{"formula": "Si(100)-(2×1), with one H on each dimer atom", "case": "reaction Si-H* + RuCpEt(CO)2 → Si-Et* + RuH(C5H5)(CO)2 (RuCpEt(CO)2 = dicarbonyl(cyclopentadienyl)(ethyl)ruthenium), 1.18 nm² cell", "xc": "r²SCAN+rVV10", "remark": "this method missed its lab check on barriers; a lower path may exist", "transition-state energy relative to the adsorbed state [eV]": 2.08, "ΔE‡ relative to the separated reactants [eV]": 1.57}